When W3Rh5 [No. 38] is calculated with r2SCAN, the absorption cross section per particle volume (C_abs/V) for a small sphere immersed in water, 400 to 700 nm is 7.5 μm²/μm³ and the absorption cross section per particle volume (C_abs/V) for a small sphere immersed in water, 700 to 1350 nm is 3.2 μm²/μm³.
We ran HSE06 on MnV2TeO7 [No. 2] and found that its computed minimum direct band gap is 2.84 eV and its computed band gap including spin-orbit coupling is 2.80 eV.
When Ca2BiCrO6 [No. 36] is calculated with r2SCAN+U, the effective hole mass parallel to a is 7.0 mₑ and the c-axis hole mass m_h,c is 11 mₑ.
We ran r2SCAN on CaAcSnN3 [No. 59] and found that its average Bader charge of Ca is 1.48 e, its average Bader charge of Ac is 2.04 e, its average Bader charge of Sn is 1.76 e and its average Bader charge of N is -1.76 e.